Computed values

Compound & Symmetry & Theory & Result & experimental value \\
\hline
CdSiP$_2$ (cadmium silicon diphosphide) & I$\bar{4}$2d, tetragonal & LAK & compressional wave velocity v$_p$ 6.04 km/s; S-wave velocity V$_S$ 3.39 km/s; Debye temperature θ$_D$ 398 K & Debye temperature = 282 K (chalcopyrite) \\
β-dimagnesium silicide & - & r2SCAN meta-GGA & maximum Gamma-point phonon wavenumber with the LO-TO correction 353 cm^-1; zone-centre longitudinal optic mode frequency 353 cm^-1 & zone-centre LO phonon = 350 cm⁻¹ (300 K, free-carrier Drude term subtracted, dispersive Fourier reflection spectroscopy) \\